Computed values

formula & case & theory & remark & result \\
\hline
RhCl(CO)2* → Rh(CO)2* + Cl* on Rh(211) already carrying 7.5 × 10¹⁴ CH3/cm² & surface cell area 1.07 nm² & r2SCAN+rVV10//rev-vdW-DF2 & the same calculation in rev-vdW-DF2 missed its lab check on clean surfaces' barriers; the layer rearranges into a higher form than its reference, and a lower one may exist; the barrier may be too high, as the path starts above the reactants' lowest state; the saddle has no imaginary mode on a rigid slab; the slab's lower magnetic state isn't used & activation barrier from the adsorbed reactant 0.40 eV \\
H elimination from adsorbed cyclo[CH2CH2CH2CH2CH2] to adsorbed cyclo[CH2CH2CH2CH2CH] plus adsorbed H on the Al-terminated NiAl(100) surface & - & r2SCAN+rVV10//rev-vdW-DF2 & the same calculation in rev-vdW-DF2 missed its lab check & activation barrier from the adsorbed reactant 0.82 eV; energy of the transition state relative to the gas-phase reactant 0.43 eV \\
reaction MoO2(acac)2* → MoO2(CH3C(O)CHC(CH2)O)(acac)* + H* on Mo(321) precovered with 16.2 B per nm² & 1.67 nm² cell, acac: acetylacetonate & optB88-vdW//rev-vdW-DF2 & the same calculation in rev-vdW-DF2 missed its lab check on clean surfaces' barriers & activation barrier from the adsorbed reactant 0.85 eV; energy of the transition state relative to the gas-phase reactant -3.49 eV \\
H transfer to the surface (SiH3Cl* → SiH2Cl* + H*) on the Si-terminated TaSi2(10-12) slab with a preadsorbed Cl layer of 9.2 atoms nm⁻² & surface cell area 1.53 nm² & RPBE//rev-vdW-DF2 & the surface itself rearranges; the layer rearranges into a lower form than its reference; the layer has a lower arrangement that the search missed; the barrier may be too high, as the path starts above the reactants' lowest state; counts from the reactant's rearranged layer; the top may be too high, as its layer is in a higher form than the reactant's; may include a further rebuilding of the surface; the layer is metastable; the reactant is unbound in this method, so this means little & activation barrier from the adsorbed reactant 2.53 eV \\
the reaction Ir(CH2CHCH2)(CO)3* → Ir(CO)3* + CH2CHCH2* on Ir(111) precovered with 5.6 CO per nm² & 1.61 nm² cell & RPBE//rev-vdW-DF2 & a bond is so stretched that an adsorbate may be little more than its pieces; a ligand is bound by another atom than usual; an adsorbed state may be short-lived; the barrier may be far too high, as the path may not begin at the reactant's lowest pose & activation barrier from the adsorbed reactant 1.46 eV \\
the reaction Ti(N(CH3)2)4* → Ti(N(CH3)2)3* + N(CH3)2* on Si-terminated C54-TiSi2(111) precovered with 5.5 I per nm² & 1.82 nm² cell & rev-vdW-DF2 & this method missed its lab check on clean surfaces' barriers; the barrier may be too high, as the path starts above the reactants' lowest state; the layer rearranges into a higher form than its reference, and a lower one may exist & activation barrier from the adsorbed reactant 0.40 eV \\
the reaction SiH(CH3)3* → SiH(CH3)2* + CH3* on Pt(111) & - & rev-vdW-DF2 & this method missed its lab check; it probably has a faster way to split & activation barrier from the adsorbed reactant 0.92 eV; energy of the transition state relative to the gas-phase reactant 0.40 eV \\
SiI3 transfer from adsorbed cyclo[CH(SiI3)CHCHCHCH] to the Si-terminated (10-11) surface of hexagonal MoSi2 to leave adsorbed Cp & - & rev-vdW-DF2 & this method missed its lab check & activation barrier from the adsorbed reactant 1.17 eV; energy of the transition state relative to the gas-phase reactant -0.45 eV \\
the reaction Si2H6* → 2 SiH3* on Ni-terminated δ-Ni2Si(100) (axes b < a < c) precovered with 5.7 Cl per nm² & 1.05 nm² cell & optB88-vdW//rev-vdW-DF2 & the same calculation in rev-vdW-DF2 missed its lab check on clean surfaces' barriers; the layer rearranges into a higher form than its reference, and a lower one may exist; it may split as it lands; a lower path, on which other bonds change too, may exist & activation barrier from the adsorbed reactant 1.18 eV \\
the reaction SiH4* → SiH3* + H* on Si-terminated IrSi(011) (axes b < a < c) precovered with 8.9 Cl per nm² & 1.57 nm² cell & r2SCAN+rVV10//rev-vdW-DF2 & the same calculation in rev-vdW-DF2 missed its lab check on clean surfaces' barriers & activation barrier from the adsorbed reactant 0.22 eV; reverse activation barrier from the separately adsorbed products 2.31 eV \\
reaction SiN(C(CH3)(NCH3))(CH3)* → Me-amd* + Si* on Co/Si-terminated CoSi2(110) & Me-amd: N,N'-dimethylacetamidinate & r2SCAN+rVV10//rev-vdW-DF2 & the same calculation in rev-vdW-DF2 missed its lab check & activation barrier from the adsorbed reactant 0.81 eV \\
breakdown of Ru(CO)5* into Ru(CO)4* and CO* on an Ru(0001) surface carrying a preadsorbed O layer of 5.0 atoms per nm² & surface cell area 1.59 nm² & RPBE//rev-vdW-DF2 & a ligand is bound by another atom than usual; an adsorbed state may be short-lived; the top lies below the separated reactants or products & activation barrier from the adsorbed reactant -0.05 eV \\
elementary step CNH* → CN* + H* on the Al/Cu-terminated θ-CuAl2(101) surface & - & r2SCAN+rVV10//rev-vdW-DF2 & the same calculation in rev-vdW-DF2 missed its lab check; a much lower path may exist & activation barrier from the adsorbed reactant 1.14 eV \\
surface reaction PCH3_ads → CH3_ads + P_ads on single-crystal Cu(111) & - & r2SCAN+rVV10//rev-vdW-DF2 & the same calculation in rev-vdW-DF2 missed its lab check & activation barrier from the adsorbed reactant 1.37 eV \\
reaction HfCpCl2* → HfCl2* + (Cp)* on Hf/N-terminated HfN(100) & - & optB88-vdW//rev-vdW-DF2 & the same calculation in rev-vdW-DF2 missed its lab check; a much lower path may exist; DFT didn't follow the whole path & activation barrier from the adsorbed reactant 1.24 eV \\
reaction Al(CH3CH(CH2)CH3)2(MeCp)* → Al(CH3CH(CH2)CH3)2* + (MeCp)* on Al-terminated D023-ZrAl3(110) & - & rev-vdW-DF2 & this method missed its lab check & activation barrier from the adsorbed reactant 0.18 eV; energy of the transition state relative to the gas-phase reactant -1.17 eV \\
SiHCl3* → SiHCl2* + Cl* on NiSi(111), Ni/Si termination, 1.9 OCH(CH3)CH2NMe2 per nm² precoverage & 1.54 nm² cell, dmap: 1-dimethylamino-2-propoxide & rev-vdW-DF2 & this method missed its lab check on clean surfaces' barriers; the layer has a lower arrangement that the search missed; the saddle is mainly another motion than the bond's breaking & activation barrier from the adsorbed reactant 0.44 eV; reverse activation barrier from the separately adsorbed products 1.99 eV \\
elementary step CoCl2* → CoCl* + Cl* on CoSi(100) (Co/Si termination, Si precoverage 13.7 nm⁻²) & surface cell area 1.17 nm² & optB88-vdW//rev-vdW-DF2 & the same calculation in rev-vdW-DF2 missed its lab check on clean surfaces' barriers; it may split as it lands; the saddle has no imaginary mode on a rigid slab & activation barrier from the adsorbed reactant 0.02 eV \\
reaction Ru(acac)3* → Ru(acac)2* + acac* on Al/Ru-terminated RuAl(110) & acac: acetylacetonate & optB88-vdW//rev-vdW-DF2 & the same calculation in rev-vdW-DF2 missed its lab check & activation barrier from the adsorbed reactant 0.50 eV; energy of the transition state relative to the gas-phase reactant -3.51 eV \\
Al(CH3)Cl2* → AlCl2* + CH3* on Al-terminated Ni2Al3(10-11) & - & r2SCAN+rVV10//rev-vdW-DF2 & the same calculation in rev-vdW-DF2 missed its lab check & activation barrier from the adsorbed reactant 0.68 eV; energy of the transition state relative to the gas-phase reactant -1.79 eV \\
the reaction Sc(Me-amd)3* → Sc(CH3NC(CH3)NCH2)(Me-amd)2* + H* on Sc/Si-terminated ScSi(010) (axes c < a < b) & Me-amd: N,N'-dimethylacetamidinate & optB88-vdW//rev-vdW-DF2 & the same calculation in rev-vdW-DF2 missed its lab check & activation barrier from the adsorbed reactant 1.13 eV; energy of the transition state relative to the gas-phase reactant -3.18 eV \\
the reaction Al(C2H5)3* → Al(C2H5)2* + C2H5* on Al-terminated Al3Ti(110) precovered with 2.9 CH3CH(CH3)O per nm² & 1.4 nm² cell & rev-vdW-DF2 & this method missed its lab check on clean surfaces' barriers; an adsorbed state may be short-lived; the layer rearranges into a lower form than its reference & activation barrier from the adsorbed reactant 0.25 eV \\
Mo(C6H6)* → Mo* + C6H6* on the Si-terminated (110) surface of Mo5Si3 & - & rev-vdW-DF2 & this method missed its lab check; only an estimate, as no saddle converged & activation barrier from the adsorbed reactant 2.54 eV \\
Ni(CH2CHCH2)2(ads) → Ni(CH2CHCH2)(CH2CHCH)(ads) + H(ads) on Si-terminated NiSi2(111), CH2CHCH2-precovered at 5.2 nm⁻² & surface cell area 1.15 nm² & optB88-vdW//rev-vdW-DF2 & the same calculation in rev-vdW-DF2 missed its lab check on clean surfaces' barriers; the surface itself rearranges; it may split as it lands; the layer has a lower arrangement that the search missed; the layer rearranges into a higher form than its reference, and a lower one may exist; the search may have missed a lower arrangement of the layer & activation barrier from the adsorbed reactant 1.88 eV \\
the reaction COOH* → CO2* + H* on Al/Cu-terminated η2-CuAl(001) (axes b < c < a) & - & rev-vdW-DF2 & this method missed its lab check & activation barrier from the adsorbed reactant 0.98 eV \\